When wurtzite AlN with 4.17% of the anions replaced by As (stress-free Al48N46As2 supercell, coherent polarization reversal via the layered hexagonal structure) is calculated with GGA-PBEsol (remark: the same calculation in r2SCAN+rVV10 missed its lab check; real films switch at far lower fields), the intrinsic coercive field from the path's steepest slope (forward) is 39.6 MV/cm and the intrinsic coercive field from the path's steepest slope (backward) is 39.5 MV/cm.
We ran r2SCAN with a full core hole on an O atom (neighbours Ga at 1.81 Å (which has 4 O), Ga at 1.84 Å (4 O), Ga at 2.06 Å (6 O)) in amorphous In-Ga-O with In:Ga = 1:5 (melt-quench model no. 3, without defects, 1 eV smearing, energy calibration from the experimental ZnO peak position) (remark: not checked against measurements; a learned potential made the glass) and found that its peak cross-section of the O K-edge absorption (1st of 2 peaks) is 1.21 Mb and its peak cross-section of the O K-edge absorption (2nd of 2 peaks) is 0.82 Mb.